Calculated properties

[r2SCAN] CeGdS3 in Pnma: mean Bader charge (Ce) = 1.88 e, mean Bader charge (Gd) = 1.93 e, mean Bader charge (S) = -1.27 e